Calculated properties

| formula | symmetry | case | method | remark | result |
|---|---|---|---|---|---|
| cobalt disilicide | Fm-3m | P bound to the Co vacancy, P adjacent to 8 Si, relative to the defect-free crystal and gas-phase P2, pure Co as reservoir for the removed Co | RPBE on rescaled r2SCAN geometries | not checked against measurements | solution energy E_sol excluding zero-point energy 0.90 eV; impurity solution energy after r2SCAN zero-point correction 0.93 eV |
| Ti at the grain boundary of a Σ5 (001) twist bicrystal of fcc Cu | - | substitutional (Cu replaced), solute loading 1.56 atoms per nm² | r2SCAN + Landauer transport | this method missed its lab check on pure metals' clean boundaries; what a magnetic solute adds depends strongly on the functional; the functionals differ on the solute's moment; may not be converged | RA of the spin-up channel alone 0.968 fΩ m²; specific resistance of the spin-down channel 0.686 fΩ m² |
| reactant complex of the gas-phase abstraction Sc(Me-amd)Cp2 + OH → Sc(CH3NC(CH3)NCH2)Cp2 + H2O | - | doublet; Me-amd: N,N'-dimethylacetamidinate | PBE0-D3(BJ)//ωB97X-D3(BJ) | not checked against measurements | relative enthalpy at 298 K (vs. separated reactants) -131.7 kJ/mol |
| cubic calcium fluoride | - | complex of a La-for-Ca substitution and H in an interstitial position, charge 0, C4v symmetry, local vibrational mode: the 2nd highest of 2, 2-fold degenerate | r2SCAN | - | mode kinetic energy fraction on the defect H 0.95 |